Simulation summary

[LC-ωPBE-D3(BJ)/SMD//B3LYP-D4] aqueous cleavage of the Si-O bond of Si(OH)2-O in the ring Si(OH)2O(Si(OH)2O)2 (a cluster model of strained SiO2) by water, 3 additional explicit water molecules, pure water, associative mechanism (remark: this method missed its lab check; the change with temperature is unreliable): log10 of the pseudo-first-order Eyring rate constant per bond in s⁻¹ at 80 °C in pure water = -0.8, log10 of the pseudo-first-order Eyring rate constant per bond in s⁻¹ at 160 °C in pure water = -0.1
[PBE0-D3(BJ)/SMD//B3LYP-D4] HF-induced splitting of SiH2(OH)-GeH3 (SiGe model cluster) at its Si–Ge bond under aqueous conditions, microsolvated by 3 extra waters, 1 mol/L etchant, associative route (remark: this method missed its lab check; the change with temperature is unreliable; ωB97M-V's barriers for Ge and SiGe are far above those from measured etch rates): log10(k_Eyring/s⁻¹) per bond at 80 °C with 1 mol/L etchant = 2.0
[LC-ωPBE-D3(BJ)/SMD//B3LYP-D4] Si–N bond cleavage in Si(NH2)2F-NHSiH3 (a silicon nitride cluster model) by HF2⁻ with NH4⁺ in aqueous solution, 3 extra explicit H2O, [preassociated etchant] = 1 M, associative mechanism (remark: this method missed its lab check; the change with temperature is unreliable; probably overstates the barrier, as another protonated group would leave first; another path, with a much lower barrier, may be taken instead; ωB97M-V's Si-N barriers are far below those from measured etch rates): log10(k_Eyring/s⁻¹) per bond at 80 °C with 1 mol/L pre-associated etchant = 3.8
[PBE0-D3(BJ)/SMD//B3LYP-D4] aqueous SiH(SiH3)2-GeH3 + OH⁻ reaction (Si–Ge cleavage, SiGe cluster model), microsolvated by 3 extra waters, 1 mol/L etchant, associative route (remark: this method missed its lab check; the change with temperature is unreliable; ωB97M-V's barriers for Ge and SiGe are far above those from measured etch rates): log10(k_Eyring/s⁻¹) per bond at 80 °C with 1 mol/L etchant = 2.1
[LC-ωPBE-D3(BJ)/SMD//B3LYP-D4] the aqueous cleavage of the Ge-Si bond of Ge(SiH3)3-SiH3 (a cluster model of SiGe) by water, 3 further explicit waters, in pure water, direct path with no adduct (remark: this method missed its lab check; the change with temperature is unreliable; ωB97M-V's barriers for Ge and SiGe are far above those from measured etch rates): log10 of the pseudo-first-order Eyring rate constant per bond in s⁻¹ at 80 °C in pure water = -21.4, log10 of the pseudo-first-order Eyring rate constant per bond in s⁻¹ at 160 °C in pure water = -16.3
[r2SCAN-D4/SMD//B3LYP-D4] aqueous AlF2(H2O)-OAl(OH)2(H2O) + OH⁻ reaction (Al–O cleavage, Al2O3 cluster model), 3 extra explicit H2O, [etchant] = 1 M, hydrolysis pathway (remark: this method missed its lab check; the change with temperature is unreliable; the metal has fewer neighbors than in many solids, so may react far more easily than its film; the metal may hold too few waters; ωB97M-V's barriers on metals are below measured ones; forms with a further bridge, which can be much lower, were left out): log10(k_Eyring/s⁻¹) per bond at 80 °C with 1 mol/L etchant = 9.9
[PBE0-D3(BJ)/SMD//B3LYP-D4] Si-H bond cleavage in SiH2(GeH3)-H (a cluster model of SiGe) by F⁻ in aqueous solution, microsolvated by 3 extra waters, 1 mol/L etchant, associative route (remark: this method missed its lab check; the change with temperature is unreliable): log10(k_Eyring/s⁻¹) per bond at 80 °C with 1 mol/L etchant = -4.7
[r2SCAN-D4/SMD//B3LYP-D4] Si–N bond cleavage by aqueous OH⁻ in the silicon nitride cluster model Si(NHSiH3)2F-NHSiH3, microsolvated by 3 extra waters, 1 mol/L etchant, associative route (remark: this method missed its lab check; the change with temperature is unreliable; ωB97M-V's Si-N barriers are far below those from measured etch rates): log10(k_Eyring/s⁻¹) per bond at 80 °C with 1 mol/L etchant = 4.3
[ωB97M-V/C-PCM//B3LYP-D4] aqueous oxidation of the Si-Si bond of SiH2(OH)-SiH2BH3⁻ (a cluster model of boron-doped silicon) by peracetic acid, extra explicit H2O: 3, etchant: 1 mol/L, reaction type: multistep oxidation (remark: this method missed its lab check; the change with temperature is unreliable): log10(k_Eyring/s⁻¹) per bond at 80 °C with 1 mol/L etchant = -3.4
[r2SCAN-D4/SMD//B3LYP-D4] aqueous cleavage of the Ga-O bond of [Ga(OH)3-OSi(OH)3]⁻ (a cluster model of a silicate of Ga) by HF with H3O⁺, reactants plus 3 explicit H2O, preformed etchant complex conc. 1 M, incoming group attaches to the metal first (remark: this method missed its lab check; the change with temperature is unreliable; the metal has fewer neighbors than in many solids, so may react far more easily than its film; the metal may hold too few waters; ωB97M-V's barriers on metals are below measured ones; forms with a further bridge, which can be much lower, were left out): log10(k_Eyring/s⁻¹) per bond at 80 °C with 1 mol/L pre-associated etchant = 9.0
[ωB97M-V/C-PCM//B3LYP-D4] aqueous-phase F⁻ attack that cleaves the Si–N bond of the SiN_x model cluster Si(NH2)3-NHSiH3, microsolvated by 3 extra waters, 1 mol/L etchant, associative route (remark: this method missed its lab check; the change with temperature is unreliable; ωB97M-V's Si-N barriers are far below those from measured etch rates): log10(k_Eyring/s⁻¹) per bond at 80 °C with 1 mol/L etchant = -2.8
[r2SCAN-D4/SMD//B3LYP-D4] the aqueous cleavage of the Si-Ge bond of SiH(GeH3)(SiH3)-GeH3 (a cluster model of SiGe) by HF2⁻, 3 further explicit waters, etchant at 1 mol/L, associative path (remark: this method missed its lab check; the change with temperature is unreliable; ωB97M-V's barriers for Ge and SiGe are far above those from measured etch rates): log10(k_Eyring/s⁻¹) per bond at 80 °C with 1 mol/L etchant = -2.3